| compound | theory | remark | result |
|---|---|---|---|
| amorphous Hf42Te58 oxide | r²SCAN+rVV10 | a learned potential made the glass | density d 6.58 g/cm³ |
| melt-quenched amorphous As$_{43}$Se$_{57}$ (at.%) | r²SCAN+rVV10 | a learned potential made the glass | volumetric mass density 4.436 g/cm³; tensile modulus 15.447 GPa; average coordination number 2.433; mean nearest-neighbour bond distance 2.430 Å; formation energy E$_f$ -0.030 eV/atom |